| Compound | Case | Theory | Remark | Result |
|---|---|---|---|---|
| bare ruthenium(0001) | reaction C9H22NO3Si* → C9H21NO3Si + H* at a full inhibitor layer of (3-aminopropyl)triethoxysilane (bound by APTES → SiC9H22NO3* + ½ H2; 1.3 per nm²), 1.57 nm² surface unit cell | r2SCAN+rVV10 | this method missed its lab check on layers' densities and losses | energy barrier to reaction 0.50 eV; reaction energy to the adsorbed products -0.35 eV; ΔE_rxn (separated products) 3.29 eV; energy cost of desorbing the volatile by-product 3.64 eV |
| clean C54-TiSi2(001) surface | H2O adsorbed on a full inhibitor layer of trimethoxy(propyl)silane (bound by Si(nPr)(OMe)3 → SiC5H13O2* + CH3O*; 1.3 per nm²), 1.57 nm² surface unit cell | transition-state theory on r2SCAN+rVV10 | this method missed its lab check on layers' densities and losses; the slab has a lower form | activation energy of non-dissociative desorption at 250 °C (Arrhenius) 0.81 eV; log10 A (s⁻¹), molecular desorption, 250 °C 15.8; log10 of the molecular desorption rate constant in s⁻¹ at 150 °C 6.1; log10 of the molecular desorption rate constant in s⁻¹ at 250 °C 7.9; log10 of the molecular desorption rate constant in s⁻¹ at 350 °C 9.2; log10 of the molecular desorption rate constant in s⁻¹ at 450 °C 10.1 |
| hydroxylated hexagonal La2O3(0001), with 10.0 OH per nm² | reaction C4H9S* + H* → BuSH at a full inhibitor layer of butanethiol (bound by BuSH + OH* → C4H9S* + H2O; 5.8 per nm²), 1.20 nm² cell | transition-state theory on r2SCAN+rVV10 | this method missed its lab check on layers' densities and losses; the slab has a lower form; the surface has many forms, and lower ones may exist | Arrhenius parameter Ea for the forward rate constant at 250 °C 0.68 eV; forward log10 A (A in s⁻¹, 250 °C) 12.9; log10 k_fwd (k_fwd in s⁻¹) at 250 °C 6.3; log10(k_−1/s⁻¹) for the reverse step at 250 °C 11.9; activation energy from the local Arrhenius slope for gaseous product desorption at 250 °C 0.77 eV; log10(A_des / s⁻¹) for the gaseous product at 250 °C 17.9 |
| clean TiN(100) surface | dicarbonyl(cyclopentadienyl)(ethyl)ruthenium adsorbed on a full inhibitor layer of aniline (bound by aniline → C6H6N* + ½ H2; 4.5 per nm²), 1.78 nm² slab cell, gas phase at 10 Pa | transition-state theory on rev-vdW-DF2//r2SCAN+rVV10 | not checked against measurements; with estimated vibrations | log10 θeq of the intact molecule at 250 °C, neglecting reactions -10.9 |